{"formula": "CuAgCl2", "sg": "P-4m2", "xc": "MGGAC", "direction-averaged hole mass m_h (harmonic mean) [mₑ]": 1.221}
{"formula": "Sr2SCl2", "sg": "R-3m", "xc": "r2SCAN+D4", "direction-averaged hole mass m_h (harmonic mean) [mₑ]": 1.288}
{"formula": "RbAu3Si", "sg": "R3m", "xc": "rSCAN", "remark": "doubtful: the gap is so narrow that the bands may be inverted", "direction-averaged hole mass m_h (harmonic mean) [mₑ]": 0.242}
{"formula": "calcium metaborate", "sg": "Cccm", "xc": "DFT-PBEsol", "remark": "doubtful", "direction-averaged hole mass m_h (harmonic mean) [mₑ]": 1.361}
{"formula": "LiBrF4", "sg": "I-4", "xc": "DFT (LDA)", "direction-averaged hole mass m_h (harmonic mean) [mₑ]": 5.155}
{"formula": "BePbS2", "sg": "Pmc21", "xc": "PBEsol+U", "remark": "doubtful", "direction-averaged hole mass m_h (harmonic mean) [mₑ]": 0.714}
{"formula": "BeMg3Te4", "sg": "I-42m", "xc": "DFT (LDA)", "direction-averaged hole mass m_h (harmonic mean) [mₑ]": 0.370}
{"formula": "SrB2C2", "sg": "I4/mcm", "xc": "DFT-PBEsol", "remark": "doubtful: the gap is so narrow that the bands may be inverted", "direction-averaged hole mass m_h (harmonic mean) [mₑ]": 0.516}
{"formula": "SbSeS", "sg": "Cm", "xc": "HSE06+D3(BJ)", "remark": "doubtful", "direction-averaged hole mass m_h (harmonic mean) [mₑ]": 0.522}
{"formula": "Na2YBiTe4", "sg": "P2/m", "xc": "DFT-r2SCAN", "direction-averaged hole mass m_h (harmonic mean) [mₑ]": 0.389}
{"formula": "ordered In0.2Al0.8P", "sg": "R3m", "xc": "DFT-r2SCAN", "direction-averaged hole mass m_h (harmonic mean) [mₑ]": 0.390}
{"formula": "Sc3Y2GaN6", "sg": "P-6m2", "xc": "OFR2", "direction-averaged hole mass m_h (harmonic mean) [mₑ]": 0.353}